Calculated properties

Pt (001)/TeO2 (101) (paratellurite structure) interface by r2SCAN+rVV10 (remark: this method failed a lab check: a work of adhesion's change between two substrates) => work of separation 1.01 J/m², work of adhesion (at most twice the metal's surface energy) 1.01 J/m², contact angle 127 degrees
B2 TiTc (100)/trigonal SnS2 (0001) interface by r2SCAN+rVV10 (remark: this method failed a lab check: work of separation) => work of separation 4.17 J/m²
monoclinic Cu2SiS3 (010)/half-Heusler NbFeSb (110) interface by r2SCAN+rVV10 => work of separation 1.94 J/m², shortest distance across 2.19 Å, interface dipole 1.05 eV
Ir (100)–1L MoSi2N4 interface by r2SCAN+rVV10 => unrelaxed work of separation 0.533 J/m², spacing 3.181 Å, work function of the contact 5.743 eV, change of vacuum level on adding the sheet -0.983 eV
Sc (0001)/Ta2C (0001) (anti-CdI2 structure) interface by r2SCAN+rVV10 => work of separation 3.95 J/m², work of adhesion (at most twice the metal's surface energy) 3.00 J/m², contact angle 0 degrees, spacing 2.56 Å
Zr dopant on the interfacial Co site of the CoSi2(001)/Si(001) contact, sevenfold interface structure, sheet concentration of 1.69×10¹⁴ atoms/cm² by hybrid DFT (HSE06) (remark: another sort of site lies lower; the contact is strongly strained; a lone dopant may differ; an idealized interface; the same calculation in r2SCAN failed its lab check) => energy relative to the main interface site (in place of Co, in the interface) 0.00 eV, energy relative to the main interface site (as an interstitial, in the interface) -0.25 eV, energy relative to the main interface site (in place of Co, in the interior of CoSi2) 3.16 eV
InAlP2 (001) covered by NbPtSi by DFT (r2SCAN) => interface energy 1.17 J/m²
rhombohedral LaCuO2 (01-12)/trigonal La2O2S (01-11) by r2SCAN+rVV10 with HSE06 band edges => valence offset (film less substrate) 0.02 eV, conduction offset (film less substrate) -0.25 eV
tetragonal InGaSb2 (001) [zincblende (100)]/tetragonal K2HgO2 (001) by r2SCAN+rVV10 with HSE06 band edges => valence offset (film less substrate) 2.78 eV, conduction offset (film less substrate) -0.39 eV
fcc Cu (110)/monoclinic Nb2Se3 (10-1) interface by r2SCAN+rVV10 => work of separation 1.35 J/m², shortest distance across 2.36 Å, contact potential -0.34 eV
R-3m Bi2Se3(0001) on Cmc21 Ag5SbS4(110) by r2SCAN+rVV10 with HSE06 band edges => valence offset (film less substrate) 0.20 eV
cubic YIr2 (100)/defect chalcopyrite ZnAl2Se4 (100) interface by r2SCAN+rVV10 => shortest distance across 2.41 Å, interface dipole -2.00 eV
GaN (0001) covered by Yb3Si5 by r2SCAN with HSE06 band edges (remark: this method failed its lab check) => electron barrier 0.68 eV, hole barrier 2.47 eV
Zr2Ni on AlGaN2(0001) by DFT (r2SCAN) => interface energy -1.09 J/m²
Al (111)/K-terminated KMgF3 (001) (cubic perovskite structure) interface by r2SCAN+rVV10 with HSE06 band edges (remark: the interface didn't stay intact) => electron barrier 2.87 eV
film of monoclinic Ni3Sn4 (001) on cubic LaN (100) by r2SCAN+rVV10 with HSE06 band edges (remark: this method failed a lab check: a barrier's change between two metals on one substrate) => electron barrier -0.31 eV, hole barrier 0.96 eV
film of cubic FeNi3 (100) on tetragonal ZrO2 (001) by r2SCAN+rVV10 with HSE06 band edges (remark: this method failed a lab check: a barrier's change between two metals on one substrate) => electron barrier 1.25 eV, hole barrier 4.44 eV
monoclinic Sb2AsS2 (20-1)/cubic GeTe (100) interface by r2SCAN+rVV10 => work of separation 0.40 J/m², shortest distance across 3.19 Å, interface dipole 0.10 eV
monoclinic ScTaO4 (010)/triclinic Ca2V2O7 (100) by r2SCAN+rVV10 with HSE06 band edges => valence offset (film less substrate) 0.29 eV, conduction offset (film less substrate) 1.58 eV
Mo0.75W0.25Se2 on MoSSe by HSE06 with r2SCAN's spin-orbit shift => calculated lower sheet's gap 1.938 eV, calculated upper sheet's gap 1.776 eV
AlGaN2 (10-10) covered by LaRh3 by r2SCAN with HSE06 band edges (remark: this method failed its lab check) => electron barrier 2.27 eV, hole barrier 1.91 eV
SrSn0.75Ti0.25O3–K0.5Na0.5TaO3 heterointerface grown on BaTiO3(001) by a dielectric-dependent hybrid with spin–orbit coupling => hole barrier from the first layer into the second -0.215 eV, calculated first layer's gap 5.226 eV, calculated second layer's gap 3.848 eV
Re (0001)/GeO2 (0001) (quartz structure) interface by r2SCAN+rVV10 with HSE06 band edges => electron barrier 0.64 eV
F-43m ZnTe(110) on Fm-3m CaF2(110) by r2SCAN+rVV10 => work of separation 0.25 J/m², shortest distance across 1.94 Å, interface dipole 1.90 eV
Fd-3m Ge(110) on P-4m2 AlInP2(112) [zincblende (110)], fit 2 by r2SCAN+rVV10 with dielectric-dependent hybrid r2SCAN band edges (remark: not checked against measurements) => valence offset (film less substrate) 1.33 eV, conduction offset (film less substrate) -0.43 eV
orthorhombic SrRuO3 (100)/cubic Cu3TaSe4 (110) interface by r2SCAN+rVV10 => shortest distance across 1.90 Å, interface dipole -1.70 eV
Immm Rb2PtS2(001) on P-1 HfZrO4(001) [baddeleyite (001)] by r2SCAN+rVV10 with HSE06 band edges => valence offset (film less substrate) 4.35 eV, conduction offset (film less substrate) 1.39 eV
cubic BaMoO3 (100)/monoclinic SrNb2O6 (011) interface by r2SCAN+rVV10 (remark: this method failed a lab check: work of separation) => work of separation 1.61 J/m²
orthorhombic BaTiO3 (010)/rutile CoF2 (100) by r2SCAN+rVV10 with HSE06 band edges => valence offset (film less substrate) -0.28 eV, conduction offset (film less substrate) -1.73 eV
orthorhombic YAlO3 (100)/cubic Lu2O3 (110) by r2SCAN+rVV10 with HSE06 band edges => valence offset (film less substrate) -0.74 eV, conduction offset (film less substrate) 0.90 eV
AlGaAs (Al content 31.25%)–AlAs heterointerface grown on GaAs(001) by HSE06 with spin–orbit coupling => electron barrier from the first layer into the second -0.154 eV, hole barrier from the first layer into the second 0.408 eV, calculated first layer's gap 1.718 eV, calculated second layer's gap 1.971 eV
P-1 In4Sn3O12(01-1) on P-3m1 SrMg2N2(0001) by r2SCAN+rVV10 => work of separation 2.17 J/m², shortest distance across 1.89 Å, interface dipole 1.84 eV